Crystal & Case & Method & Remark & Result \\
\hline
Si(100)-(2×1), with one Cl on each dimer atom & reaction Cl* + BuSH → SBu* + HCl (BuSH = butanethiol), 1.18 nm² cell & r2SCAN+rVV10 & this method missed its lab check on barriers; the saddle covers only part of the step & activation barrier (from the adsorbed state) 0.73 eV; transition-state energy (relative to the separated reactants) 0.37 eV \\
a-Si$_3$N$_4$ surface bearing 4.3 NH$_2$ groups and 4.3 NH groups per nm² & reaction GeH4 → GeH3* + H* (with the H going to the surface's N, opening one of the surface's Si-N bonds), surface cell area 1.16 nm² & rev-vdW-DF2//r2SCAN+rVV10 & r2SCAN+rVV10 missed its lab check on barriers; its edge-sharing tetrahedra may be unusually reactive; one patch of a glass that a learned potential made; the slab has a lower form & activation barrier (from the adsorbed state) 0.94 eV; transition-state energy (relative to the separated reactants) 0.64 eV \\
OH-covered Cu$_2$O(100) (5.6 bridging OH per nm²), a model for native Cu oxide & reaction [C4H9O3P]H* + MoCl5 → [C4H9O3P]MoCl4* + HCl at a full inhibitor layer of butylphosphonic acid (bound by BuPO3H2 + OH* → PC4H10O3* + H2O; 5.6 per nm²), less one molecule per cell,, surface cell area 1.43 nm² & HSE06-D3(BJ)//r2SCAN+rVV10 & not checked against measurements; from a constrained structure, not a true saddle; its electronic state is in doubt; the adsorbed precursor is ionized, so this holds only at about one per cell; the reference layer relaxed to a lower form; the true top may be higher & activation barrier (from the adsorbed state) 1.54 eV \\
amorphous SiO$_2$ surface with an OH density of 4.1 nm⁻² & reaction C5H13O2Si* + H2O → C5H14O3Si + H* at a full inhibitor layer of trimethoxy(propyl)silane (bound by Si(nPr)(OMe)3 + H* → SiC5H13O2* + CH4O; 2.8 per nm²), surface cell area 1.45 nm² & ωB97M-V//r2SCAN+rVV10 & r2SCAN+rVV10 missed its lab check on layers' densities and losses; one patch of a glass that a learned potential made; the slab has a lower form & activation barrier (from the adsorbed state) 1.46 eV; transition-state energy (relative to the separated reactants) 1.05 eV; reaction energy (from the separated reactants to the adsorbed products) 0.23 eV; reaction energy (from the separated reactants to the separated products) 1.17 eV; desorption energy of the gaseous product 0.94 eV \\
bare Cu(111) & reaction SiMe2(nOct)(NMe2) → SiMe2(nOct)* + NMe2* (SiMe2(nOct)(NMe2) = (dimethylamino)dimethyl(octyl)silane), 1.48 nm² cell & optB88-vdW//r2SCAN+rVV10 & r2SCAN+rVV10 missed its lab check on barriers; crowded by its periodic images & activation barrier (from the adsorbed state) 1.94 eV; transition-state energy (relative to the separated reactants) 0.27 eV \\
AlN(0001), with NH2 on three in four of the top Al atoms and NH3 on the rest & reaction N-H* + Ru(EtCp)(dmpd) → N-Ru(dmpd)* + EtCpH (Ru(EtCp)(dmpd) = (2,4-dimethylpentadienyl)(ethylcyclopentadienyl)ruthenium), 1.00 nm² cell & HSE06-D3(BJ)//r2SCAN+rVV10 & r2SCAN+rVV10 missed its lab check on barriers; crowded by its periodic images; the polar slab has an unscreened field & activation barrier (from the adsorbed state) 3.70 eV; transition-state energy (relative to the separated reactants) 2.87 eV \\
2×2 Ga adatom structure of clean GaN(0001) & reaction GeH4(g) → GeH3* + H* (dissociative adsorption; GeH3 goes to the Ga rest atom and H to the Ga adatom) at an adatom and the nearest rest atom (bare Ga and bare Ga), 1.05 nm² supercell & HSE06-D3(BJ)//r2SCAN+rVV10 & r2SCAN+rVV10 missed its lab check on barriers & activation barrier (from the adsorbed state) 0.58 eV; transition-state energy (relative to the separated reactants) -0.09 eV; reverse barrier 1.80 eV; overall barrier (largest rise from any state to a later one) 0.58 eV \\
otherwise H-passivated 4H-SiC(000$\bar{1}$) & reaction C2H4(g) → C2H4* (addition to dangling bonds; one C atom bonds to each site) at two neighbouring top atoms (bare C and bare C), 0.98 nm² supercell & ωB97M-V//r2SCAN+rVV10 & r2SCAN+rVV10 missed its lab check on barriers; a spin crossing wasn't calculated; a structure isn't fully relaxed; its electronic state is in doubt & activation barrier (from the adsorbed state) 0.07 eV; overall barrier (largest rise from any state to a later one) 0.07 eV \\